Computed values

CrAs2 (C2/m), uniaxial strain ∥ [001]: +4.5%, transverse dimensions constant by OFR2 → density of states within about 0.2 eV of the Fermi level 0.375 states/eV per atom, energy relative to the unstrained cell 22.28 meV/atom, uniaxial stress, positive in tension 10.25 GPa
MgPtCuIn (F-43m) by rSCAN → density of states within about 0.2 eV of the Fermi level 0.279 states/eV per atom, mean Fermi velocity 11.92 10⁵ m/s
YCu4Ga (Cmmm) by DFT-r2SCAN → density of states within about 0.2 eV of the Fermi level 0.444 states/eV per atom, Drude plasma energy (mean over directions) 6.198 eV, resistivity times mean free path, ρλ (mean over directions) 9.421 10⁻¹⁶ Ω m²
CuGeSbTe (R3m) by r2SCAN+SOC → density of states within about 0.2 eV of the Fermi level 0.175 states/eV per atom, mean Fermi velocity 4.763 10⁵ m/s
Ba2RuTaO6 (Fm-3m) by DFT-PBEsol → density of states within about 0.2 eV of the Fermi level 0.364 states/eV per atom, spin polarisation near the Fermi level -70.47 %, shear modulus (Hill average) 96.11 GPa, Young's modulus (Hill average) 246.3 GPa, elastic constant C11 353.5 GPa, elastic constant C12 104.9 GPa
HfTiMoPd (F-43m) by DFT-PBEsol → density of states within about 0.2 eV of the Fermi level 0.442 states/eV per atom, mean Fermi velocity 3.859 10⁵ m/s, shear modulus (Hill average) 76.74 GPa, Young's modulus (Hill average) 201.7 GPa, elastic constant C11 294.5 GPa, elastic constant C12 124.1 GPa
Ta5W (P-3m1) by DFT-HSE06 → density of states within about 0.2 eV of the Fermi level 0.816 states/eV per atom
NbRu2Ti (Fm-3m) by DFT-PBEsol → density of states within about 0.2 eV of the Fermi level 1.015 states/eV per atom, mean Fermi velocity 3.125 10⁵ m/s, Drude plasma energy (mean over directions) 4.733 eV, resistivity times mean free path, ρλ (mean over directions) 9.397 10⁻¹⁶ Ω m²
VW3N4 (Amm2) by vdW-DF-cx → density of states within about 0.2 eV of the Fermi level 0.492 states/eV per atom
NbNiGe (P6_3mc) by MS-B86bl → density of states within about 0.2 eV of the Fermi level 0.568 states/eV per atom
Ag4SnSb (P4/mmm), +0.5% isotropic strain within the (110) plane by DFT-r2SCAN → density of states within about 0.2 eV of the Fermi level 0.335 states/eV per atom, energy relative to the unstrained cell 0.285 meV/atom, mean in-plane stress, positive in tension 0.446 GPa
LaNiCu2 (R3m) by DFT-HSE06 → density of states within about 0.2 eV of the Fermi level 0.400 states/eV per atom, mean Fermi velocity 4.975 10⁵ m/s
RuB (P-6m2) by WC → density of states within about 0.2 eV of the Fermi level 0.281 states/eV per atom, mean Fermi velocity 6.522 10⁵ m/s
Nb6AlSn (Pm-3) by HSEsol → density of states within about 0.2 eV of the Fermi level 1.006 states/eV per atom
Rh3In (I4/mmm) by vdW-DF3-opt2 → density of states within about 0.2 eV of the Fermi level 1.068 states/eV per atom, mean Fermi velocity 1.922 10⁵ m/s
CrB-type NiB by DFT-HSE06 → density of states within about 0.2 eV of the Fermi level 0.181 states/eV per atom, mean Fermi velocity 7.465 10⁵ m/s
Ba2AuCuP2 (P-6m2) by DFT-r2SCAN → density of states within about 0.2 eV of the Fermi level 0.136 states/eV per atom, Drude plasma energy (mean over directions) 1.620 eV, Drude plasma energy (in the basal plane) 1.872 eV, Drude plasma energy (along c) 0.928 eV, resistivity times mean free path, ρλ (mean over directions) 86.74 10⁻¹⁶ Ω m², resistivity times mean free path, ρλ (in the basal plane) 67.87 10⁻¹⁶ Ω m²
YZr2N3 (P-3m1) by optB86b-vdW+U → density of states within about 0.2 eV of the Fermi level 0.272 states/eV per atom
MoAl4 (R-3m) by DFT-PBEsol → density of states within about 0.2 eV of the Fermi level 0.444 states/eV per atom, Drude plasma energy (mean over directions) 6.495 eV, Drude plasma energy (in the basal plane) 7.135 eV, Drude plasma energy (along c) 4.974 eV, resistivity times mean free path, ρλ (mean over directions) 9.739 10⁻¹⁶ Ω m², resistivity times mean free path, ρλ (in the basal plane) 8.335 10⁻¹⁶ Ω m²
β-MoGe2, +3% shear deformation between [001] and [100] by HSE12 → density of states within about 0.2 eV of the Fermi level 0.056 states/eV per atom, energy relative to the unstrained cell 7.708 meV/atom, shear stress 5.588 GPa
MoIrSi (Imma) by HISS → density of states within about 0.2 eV of the Fermi level 0.395 states/eV per atom
NbRuIrCo (Pmmm) by DFT-HSE06 → density of states within about 0.2 eV of the Fermi level 0.467 states/eV per atom, mean Fermi velocity 5.956 10⁵ m/s
NbWIr2 (Pmmm) by AM05 → density of states within about 0.2 eV of the Fermi level 0.682 states/eV per atom, mean Fermi velocity 5.904 10⁵ m/s
Cu2Sb-type MnAlGe (P4/nmm) by r2SCAN+rVV10 → density of states within about 0.2 eV of the Fermi level 0.319 states/eV per atom, spin polarisation near the Fermi level 46.73 %, largest spin moment on one atom 2.576 μB; vs measured: ordered moment = 1.7 μB (Cu2Sb type, for Mn, M(I) site)